Simulation summary

Q: What does BLYP give for a neutral Cl vacancy (6-fold site) in Li6VCl8 in Fm-3m (30-atom cell, from the pure elements) (remark: doubtful: it includes the strain energy of another functional's geometry)?
A: The formation energy is 4.63 eV.

Task: estimate the TPSS result for the point defect Li(Ag) (q = 0) in Li2AuAgCd4 in No. 160 (relative to the pure elements, supercell of 32 atoms) (remark: doubtful: it includes the strain energy of another functional's geometry).
Answer: formation energy -0.51 eV

Q: What does DFT (PBEsol) give for the point defect Vac(Mo) (q = 0) in Cr3Si-type Mo3Al (molybdenum-rich, 32 atoms/cell)?
A: The formation energy is 3.63 eV.

Task: estimate the DFT (PBEsol) result for a neutral Pt interstitial in Pt2Al3 in P-3m1 (30-atom cell, Al-rich).
Answer: formation energy 2.13 eV

Task: estimate the DFT (PBE) result for the point defect Vac(Ge) (q = 0) (site 2 of 2) in SnGe2Te3 in No. 8 (relative to the pure elements, supercell of 24 atoms).
Answer: formation energy 0.49 eV

Q: What does PBE+D3(BJ) give for a neutral Te-on-Mo antisite (next to 6 S) in Mo2S2SeTe in P3m1 (24-atom cell, from the pure elements)?
A: The formation energy is 5.14 eV.

Q: What does r2SCAN meta-GGA give for a neutral Al-on-In antisite in AlIn3P4 in P-43m (32-atom cell, from the pure elements)?
A: The formation energy is -0.67 eV.

Task: estimate the MACE-MPA-0 (machine-learned potential) result for the point defect Vac(Sn) (q = 0) in Pb2SnSe3 in No. 164 (relative to the pure elements, supercell of 24 atoms).
Answer: formation energy 1.26 eV

Task: estimate the r2SCAN meta-GGA result for the point defect Vac(Te) (q = 0) (next to 4 Mg) in MgCdZnTe3 in No. 156 (relative to the pure elements, supercell of 48 atoms).
Answer: formation energy 3.99 eV

Task: estimate the DFT (PBEsol) result for the point defect Vac(Mg) (q = 0) (site 1 of 2) in MgZn2Te3 in No. 8 (relative to the pure elements, supercell of 36 atoms).
Answer: formation energy 3.20 eV

Q: What does r2SCAN meta-GGA give for a neutral Hf vacancy (site 3 of 3) in Hf5NbC6 in P-3m1 (48-atom cell, from the pure elements)?
A: The formation energy is 8.40 eV.

Task: estimate the PET-OMat-S (machine-learned potential) result for the point defect Vac(N) (q = 0) (next to 6 In) in Sc3In2N5 in No. 166 (relative to the pure elements, supercell of 30 atoms).
Answer: formation energy 1.25 eV

Q: What does optB88-vdW give for the point defect H(i) (q = 0) in α-Ge (relative to the pure elements, supercell of 32 atoms) (remark: doubtful: it includes the strain energy of another functional's geometry)?
A: The formation energy is 1.82 eV.

Task: estimate the SevenNet-l3i5+D3(BJ) (machine-learned potential) result for the point defect Vac(O) (q = 0) (site 2 of 3) in CeOS in No. 156 (relative to the pure elements, supercell of 36 atoms).
Answer: formation energy 5.09 eV

Task: estimate the DFT (PBE) result for the point defect Va(W) (q = 0) in WVS2Se2 in No. 156 (relative to the pure elements, supercell of 24 atoms) (remark: doubtful: it includes the strain energy of another functional's geometry).
Answer: formation energy 5.01 eV

Task: estimate the AM05 result for the point defect H(i) (q = 0) in zinc-blende GaN (gallium-rich, 32 atoms/cell) (remark: doubtful: it includes the strain energy of another functional's geometry).
Answer: formation energy 2.87 eV